First-principles data

compound	system	theory	remark	result
OH-terminated α-cristobalite SiO2(101) with 4.9 OH nm⁻² as single silanols	reaction O-Zr(NEtMe)3* + NH2 → O-Zr(NEtMe)2(NMeCHMe)* + NH3 (hydrogen abstraction by a radical; following O-H* + Zr(NEtMe)4 → O-Zr(NEtMe)3* + HNEtMe; the grafted Zr is bonded to one O and one OH of the surface), 1.63 nm² supercell	r2SCAN+rVV10	the saddle may be that of another motion; charges from the smooth valence density	Bader charge on the reacting C atom in the transition state 0.33 e; Bader charge on the reacting H atom in the transition state 0.08 e; Bader charge on the reacting N atom in the transition state -0.91 e
Pt(111) surface, no adsorbates or surface termination groups	reaction OMe* → H2C=O* + H* (ligand's decomposition on a metal; following MeOH → OMe* + H), 1.07 nm² surface cell	r2SCAN+rVV10	its electronic state is in doubt	Bader charge of the reacting C atom at the transition state 0.82 e; Bader charge of the reacting O atom at the transition state -1.07 e; Bader charge of the reacting H atom at the transition state -0.03 e